Relaxed structures from a DFT study of the reaction Al(CH3)3* → Al(CH3)2* + CH3* on Mo(321) precovered with 7.2 CH3 per nm²

They can include metastable forms and reference structures, such as a clean host or a free molecule. Learned potentials proposed many of the starting structures, and made any amorphous part.

A slab (C8H24Mo66), relaxed in rev-vdW-DF2 with the first 30 atoms held:
98
Lattice="9.9571 0 0 -1.9914 11.1768 0 0 0 25" pbc="T T F"
Mo 0 0 6
Mo 7.966 1.863 6
Mo 5.974 3.726 6
Mo 3.983 5.588 6
Mo 1.991 7.451 6
Mo 0 9.314 6
Mo 2.987 0.532 6.841
Mo 0.996 2.395 6.841
Mo 8.961 4.258 6.841
Mo 6.97 6.121 6.841
Mo 4.978 7.983 6.841
Mo 2.987 9.846 6.841
Mo 5.974 1.065 7.683
Mo 3.983 2.927 7.683
Mo 1.991 4.79 7.683
Mo 0 6.653 7.683
Mo 7.966 8.516 7.683
Mo 5.974 10.379 7.683
Mo 8.961 1.597 8.525
Mo 6.97 3.46 8.525
Mo 4.978 5.322 8.525
Mo 2.987 7.185 8.525
Mo 0.996 9.048 8.525
Mo -0.996 10.911 8.525
Mo 3.983 0.266 9.366
Mo 1.991 2.129 9.366
Mo 0 3.992 9.366
Mo 7.966 5.854 9.366
Mo 5.974 7.717 9.366
Mo 3.983 9.58 9.366
Mo 6.986 0.804 10.203
Mo 4.99 2.682 10.213
Mo 2.994 4.541 10.248
Mo 1.008 6.377 10.223
Mo -0.968 8.245 10.218
Mo 6.995 10.125 10.197
Mo 7.991 3.178 11.037
Mo 2.037 8.76 11.05
Mo 0.04 10.617 11.048
Mo 0.029 1.327 11.062
Mo 5.999 5.062 11.069
Mo 4.009 6.896 11.093
Mo 6.997 7.455 11.83
Mo 4.984 0.041 11.86
Mo 2.978 1.865 11.857
Mo 0.98 3.745 11.936
Mo -0.952 5.588 11.932
Mo 5.012 9.306 11.882
Mo 7.953 0.489 12.746
Mo 5.956 2.363 12.722
Mo 7.984 9.797 12.736
Mo 3.941 4.147 12.768
Mo 2.004 6.105 12.85
Mo 0.019 7.938 12.769
Mo 0.988 1.071 13.429
Mo 6.926 4.809 13.438
Mo 3.027 8.673 13.441
Mo 1.01 10.428 13.437
Mo 8.925 2.921 13.523
Mo 5.013 6.682 13.595
Mo 6.001 9.014 14.236
Mo 8.01 7.196 14.289
Mo 4.038 10.96 14.348
Mo 3.919 1.518 14.357
Mo 1.945 3.382 14.363
Mo -0.195 5.109 14.511
H 2.127 6.32 14.867
C 3.036 7.013 14.885
C 5.473 5.15 15.294
H 6.289 4.386 15.423
H 2.599 7.95 15.362
H 8.246 2.471 15.467
H 4.564 4.558 15.5
H 3.674 6.589 15.674
C 8.738 3.436 15.812
C 5.455 1.275 16.047
H 6.565 1.266 16.075
C 2.499 1.901 16.138
H 5.227 2.364 16.079
H 5.635 5.867 16.12
H 2.71 0.811 16.235
H 1.393 1.937 16.238
C 1.501 4.667 16.219
C 5.059 9.868 16.163
H 2.611 4.699 16.271
C 8.76 6.614 16.272
H 5.544 8.86 16.336
H 7.928 3.946 16.355
H 1.225 5.713 16.435
H -0.478 3.091 16.544
H 7.71 6.683 16.637
H -0.663 7.541 16.555
H 4.074 9.744 16.648
H 5.657 10.582 16.751
H -0.764 5.786 16.851
H 5.079 0.822 16.977
H 2.936 2.416 17.009
H 1.148 4.053 17.058
